half-Heusler ScPdSb (space group F-43m), (110) surface, 4.4 Å film | WC | ionization potential 3.9 eV
w-boron nitride, (10-10) face, thickness t = 13.2 Å | HSE06 | ionization potential 7.3 eV
GaInN2, film, in (11-20) orientation,, thickness t ≈ 8 Å (ordered-cell indices), As substitution at the outermost In sites | PBEsol | ionization potential 5.1 eV
orthorhombic GaInP2 (space group #31), (100) face, thickness t = 6.0 Å | LDA | ionization potential 5.7 eV
24H-CdI2 (space group P3m1), sheet, 4 layers | PBE+D3(BJ) | ionization potential 6.2 eV
orthorhombic Ga2In3P3As2 (space group #44), (010) face, thickness t = 8.2 Å | PBEsol | ionization potential 4.9 eV
GdAgS2 (space group R3m), (11-20) surface, 8.8 Å film | PBE | ionization potential 4.7 eV
CdGeAs2 (cadmium germanium diarsenide), film, in (110) orientation,, thickness t ≈ 8 Å (ordered-cell indices), Bi substitution at the outermost As sites | PBE+D3 | ionization potential 4.3 eV
In3Sb3Se2STe6, 2D slab | HSE06 (remark: doubtful) | ionization potential 5.9 eV
rhombohedral AuSbTe2 (space group #160), (11-20) face, thickness t = 4.1 Å | PBE | ionization potential 4.0 eV
AlGa2AsSb2, film, in (010) orientation,, ~9 Å thick ({100} of the parent tetragonal lattice) | HSE06@PBE | ionization potential 5.0 eV
SnSi2Ge3 (space group Pmn21), (100) surface, 6.2 Å film, hydrogen-capped | PBE | ionization potential 4.8 eV
HfO2 (hafnium dioxide), film, in (001) orientation,, film thickness ~10 Å | HSE06@PBE | ionization potential 8.5 eV
α-quartz silicon(IV) oxide (space group #152), (0001) face, thickness t = 5.5 Å | PBE | ionization potential 8.3 eV [measured: SiO2 (amorphous): ionisation energy = 9.4 eV]
monoclinic KSbSe2 (space group #13), (001) face, thickness t = 6.3 Å | PBEsol | ionization potential 5.0 eV
tetragonal Li2BaGeS4 (space group #121), (100) face, thickness t = 6.7 Å | r2SCAN+D3(BJ) | ionization potential 6.4 eV
trigonal Cd2SeTe (space group #156), (11-20) face, thickness t = 4.4 Å | PBEsol | ionization potential 5.7 eV
β-trigermanium tetranitride (space group #176), (0001) face, thickness t = 6.2 Å | PBE | ionization potential 6.3 eV
trigonal Mg3P2 (trimagnesium diphosphide) (space group #164), (11-20) face, thickness t = 8.3 Å | LAK | ionization potential 4.6 eV
monoclinic InCu2ScO4 (space group #12), (010) face, thickness t = 8.1 Å | LDA | ionization potential 4.7 eV
monoclinic HfTiO4 (hafnium titanate) (space group #12), (100) face, thickness t = 12.1 Å | r²SCAN | ionization potential 7.7 eV
orthorhombic BC2N (space group #17), (110) face, thickness t = 5.1 Å | PBEsol | ionization potential 5.7 eV
rhombohedral GeSb2SeTe3 (space group #160), 2D slab, 2 layers thick | rev-vdW-DF2 (remark: doubtful) | ionization potential 5.0 eV
Al6SbP2As3 (space group P31m), (10-10) surface, 18.1 Å film | HSE06@PBE | ionization potential 5.7 eV